Within PBE0-D3(BJ)//ωB97X-D3(BJ), the gas-phase abstraction Zr(N(CH3)2)4 + OH → Zr(CH3NCH2)(N(CH3)2)3 + H2O (remark: the same calculation in ωB97M-V missed its lab check on transition metals' reaction enthalpies) is found to have a reaction enthalpy at 298 K of -123.4 kJ/mol.